crystal; space group; theory; remark; energy of formation [eV/atom]
TaW3S7Te; P3m1; HSE06+D3(BJ); doubtful: it includes the strain energy of another functional's geometry; -0.9
Sn3GeS4Se4; P2/m; PET-MAD-S 1.6+D3(BJ) (machine-learned potential); -; -0.4